Computed values

With r2SCAN, we obtain for VPd3Pt4 [I4/mmm] a states at Fermi level with spin-orbit coupling of 1.19 per eV per atom. Calculations on Al3ZnLa [I4mm, #107] with r2SCAN yield an absorption of a small sphere in water (400 to 700 nm) of 11 μm²/μm³ and an absorption of a small sphere in water (700 to 1350 nm) of 4.2 μm²/μm³.